Calculated properties

reaction Rh(EtCp)* → Rh(cyclo[C(CHCH3)CHCHCHCH])* + H* on Rh(100)
functional: harmonic transition-state theory on r²SCAN+rVV10//rev-vdW-DF2
remark: the same calculation in rev-vdW-DF2 missed its lab check on barriers; an adsorbate's ring lies on the surface, and has nearly left its metal
log10 of the backward rate constant in s⁻¹ (300 °C, per site at unit coverages): -1.1